Formula; Symmetry; System; Theory; Mean Cl–O distance over 2 neighbors of the defect Cl atom in a 72-site cell with one k-point [angstrom]
monoclinic ZrO2; P21/c; Cl on O's site next to Sr on Zr's site, charge +3, at a 3-fold site of O, C1 symmetry; HSE06 at r2SCAN's lattice; 1.621